Simulation summary

Crystal; System; Theory; Theoretical energy gap [eV]
Sn2In3Au3; (110)-oriented film, about 10 Å thick ({110} on the underlying tetragonal axes), with Ag for the outermost In; HSE06; 0.00